* Ba2CaLaSe4 [P2/m]: r2SCAN+rVV10 electrons per atom (filled shells, Ba 5p) 6.0, band centre from the Fermi level (filled shells, Ba 5p) -14.45 eV, electrons per atom (filled shells, La 5d) 2.0, electrons per atom (filled shells, La 4f) 0.2, band centre from the Fermi level (filled shells, La 4f) -3.23 eV, electrons per atom (filled shells, Se 4p) 5.2